At the r²SCAN on r²SCAN+rVV10 geometries level, a freestanding (111)-oriented Hf0.5Zr0.5O2 thin film 5 cation layers thick, cut from the ferroelectric orthorhombic Pca2_1 phase (polar axis c, Hf and Zr in alternate planes, with 1 × (O replaced by N on the positive face and H⁺ added on the negative face) per 45 Å² cell) (remark: not checked against measurements; sensitive to the arrangement of H) shows an E_vac(P+ face) − E_vac(P− face) of 0.71 eV.